DFT results

[PW6B95-D3(BJ)//ωB97X-D3(BJ)] reactant complex of the gas-phase reaction RuCp2 + SiH(OSiH3)3 → RuHCp + Si(OSiH3)3(cyclo[CHCHCHCHCH]), singlet; second reactant: a molecular model of a hydride; surface modeled: silica (remark: not checked against measurements): enthalpy minus the summed enthalpies of the isolated reactants, all at 298 K = 107.9 kJ/mol
[HSE06] La-doped, O-deficient Pca2_1 ZrO2 with La on 6.25% of cation sites and O vacancies on 1.56% (charge-compensating) plus 3.12% (uncompensated) of the O sites, no applied stress, random alloy modelled by one Zr30La2O61 SQS, single-domain, axis convention: 1 the longest axis, 3 parallel to P on the fluorite-referenced branch (remark: not checked against measurements): stiffness coefficient C11 = 315 GPa, stiffness coefficient C22 = 362 GPa, stiffness coefficient C33 = 352 GPa, stiffness coefficient C23 = 121 GPa, stiffness coefficient C13 = 96 GPa, stiffness coefficient C12 = 125 GPa
[one-shot HSE06 on r²SCAN+rVV10 orbitals and geometries] free-standing (100) slab of monoclinic (P21/c) Hf0.5Zr0.5O2 with 6 cation layers, Hf and Zr alternating plane by plane, 1 surface O swapped one-for-one for NH on each side of a cell of area 27 Å² (remark: not checked against measurements; sensitive to the arrangement of H; the k-mesh can miss a band edge): EA (bulk band edge, mean of both faces) = 1.63 eV
[rev-vdW-DF2//r²SCAN+rVV10] silicon (100) surface, 2×1 dimer reconstruction, with one hydrogen atom on each dimer atom, reaction Si-H* + Ru(EtCp)(dmpd) → Si-Ru(dmpd)* + EtCpH (with further changes of bonds; Ru(EtCp)(dmpd) = (2,4-dimethylpentadienyl)(ethylcyclopentadienyl)ruthenium), surface cell area 1.18 nm² (remark: not checked against measurements): final-state energy with products adsorbed, relative to reactants at infinite separation = 0.27 eV
[PBE0-D3(BJ)] the gas-phase reaction GaH2(NHtBu) → GaH2(NH2) + Me2C=CH2 (remark: not checked against measurements): enthalpy of activation, ΔH‡, at T = 298 K for one step = 293.9 kJ/mol, S_TS − S_reactants at 298 K and 1 bar, single step = 9 J/(mol K)
[RPBE on r²SCAN geometries] Ta2N (ditantalum nitride) in P-31m, Si solute, chemical potentials bounded by the elemental phases or spontaneous vacancy formation, competing compounds not considered (remark: the same calculation in r2SCAN missed its lab check): activation energy for Ta-vacancy-mediated diffusion at equilibrium under Ta-rich conditions, referenced to the most stable site = 5.31 eV, equilibrium activation energy Q for diffusion via Ta vacancies in the N-rich limit, measured from its lowest-energy site = 3.38 eV
[r²SCAN on r²SCAN+rVV10 geometries] polar o-phase (Pca21) HfO2 (100) film with 6 layers of metal ions and vacuum on both sides, polar axis ∥ c, uncapped, 1×2 cell, Hf-site Gd doping in the first subsurface cation plane, 2 Gd and 1 O vacancy per 51 Å² (remark: the same calculation in r2SCAN+rVV10 missed its lab check; the doped film is only metastable with the dopants in the middle): segregation energy relative to the film center (negative if favorable) = -0.189 eV per Gd
[HISS] one N atom replacing one O atom in a-InGaZnO4 cooled at a rate of 270 K ps⁻¹, O site coordinated by one Ga (1.84 Å), two Zn (2.05, 2.18 Å) and one In (2.14 Å) in the pristine host, Fermi level at CBM, relative to ½N2 and ½O2 (remark: a learned potential made the glass; not checked against measurements, and a related check on crystals missed; a single hole may be bound too weakly; one site in one model): E^f (q = 0) = 5.08 eV
[r²SCAN-D4//PBE0-D3(BJ)] gas-phase reaction SiMe3(NC4H8) + H2O → SiMe2(NC4H8)(OH) + CH4, NC4H8: pyrrolidino (remark: not checked against measurements; the barrier from the reactants' complex may be much higher): enthalpy of activation at 298 K (one step, relative to separated reactants) = 162.9 kJ/mol
[rev-vdW-DF2] single Zr adatom on a free-standing pristine 1H-TaS2 monolayer, relaxed adsorption geometry: Zr Bader charge = 1.57 e, m_Hirshfeld(Zr) = 0.00 μB, total magnetization = 0 μB, closest Zr–S distance = 2.35 angstrom, closest Zr–Ta distance = 3.13 angstrom
[DD-RSH-CAM] ferroelectric orthorhombic hafnia, hydrogen incorporated on the oxygen sublattice (HO), substitutional site 4a, first coordination shell 4 × Hf and 3 × O, average site-to-neighbour distance 2.33 Å (remark: the carriers may be the host's own; this method missed its lab check): (-/+) CTL above the VBM = 5.66 eV, (-/+) CTL below the CBM = 1.44 eV
[DD-RSH-CAM] InAl7N8 in Cm, B on N's site, an ordered alloy, on the 2a site with 4 Al neighbours at a mean 1.94 Å: (2-/-) CTL above the VBM = 3.89 eV, (2-/-) CTL below the CBM = 1.34 eV
[rev-vdW-DF2//r²SCAN+rVV10] clean ruthenium (0001) surface, AlCl3 adsorbed on a full inhibitor layer of butanethiol (bound by BuSH → C4H9S* + ½ H2; 5.7 per nm²), surface cell area 1.57 nm² (remark: not checked against measurements): energy change on adsorption of the intact molecule (negative if bound) = -0.39 eV
[r²SCAN] amorphous phase of In-Ga-Zn-O with 3:1:1 cation stoichiometry, O atom (bonded to 2 In and 1 Ga; 3.26 Å from the defect) at an O vacancy holding one H (charge -1; as H on metal; the missing O was bonded to 2 In and 1 Zn; nearest metals Ga at 1.1 Å, Zn at 1.8 Å, Zn at 2.0 Å, In at 3.3 Å and Zn at 3.4 Å) (remark: such values missed their lab check; a learned potential made the glass; it may ionize in a larger cell; metals trap two of the electrons, and in HSE06 such forms are almost never as stable as charge +1): NQCC C_Q for ¹⁷O = -3.67 MHz, electric field gradient asymmetry parameter = 0.69
[LC-ωPBE-D3(BJ)/SMD//B3LYP-D4 with no outer waters] the aqueous equilibrium [RuF3(OH)(H2O)2] + HF ⇌ [RuF4(H2O)2] + H2O (remark: not checked against measurements, and ωB97M-V/SMD's mean absolute error on binding constants is 8.1 log units): decimal logarithm of the equilibrium constant K at 25 °C = 1.8
[r²SCAN+rVV10] O3 adsorbed on bare InP(110), coverage 0.68 per nm², intact (remark: at best metastable, as a reacted form is lower in r2SCAN+rVV10): energy cost of deforming the surface to its adsorbed geometry = 0.81 eV, deformation energy of the adsorbate = 0.44 eV, interaction energy between the distorted adsorbate and distorted surface = -2.79 eV, non-local van der Waals contribution to the adsorption energy = -0.17 eV, change in zero-point energy upon adsorption = 0.02 eV, largest harmonic wavenumber of the adsorbed species = 998 cm-1